DFT results

PBEsol run on MgNiO2 (R-3m), -2.4% biaxial strain in the (0001) plane finished: a-axis length = 2.908 Å, c lattice constant = 14.46 Å, volumetric mass density = 5.412 g cm⁻³, average nearest-neighbour interatomic distance = 2.063 Å, minimum distance from Ni to its nearest neighbors = 2.072 Å, distance from nickel to the furthest atom in its first coordination sphere = 2.072 Å
PBEsol run on V3Mn3Sn2 (Pm), -2% uniaxial strain along [010] finished: a-axis length = 5.323 Å, cell parameter along the b axis = 4.177 Å, c lattice constant = 5.441 Å, volumetric mass density = 8.282 g cm⁻³, average nearest-neighbour interatomic distance = 2.421 Å, minimum distance from V to its nearest neighbors = 2.257 Å
PBE+U run on GdFe6Sn6 (P6/mmm) finished: a-axis length = 5.434 Å, c lattice constant = 8.985 Å
PBEsol run on La2Se2HI (Pmm2) finished: a-axis length = 4.005 Å, cell parameter along the b axis = 4.097 Å, c lattice constant = 9.655 Å, volumetric mass density = 5.908 g cm⁻³, average nearest-neighbour interatomic distance = 2.684 Å, minimum distance from La to its nearest neighbors = 2.255 Å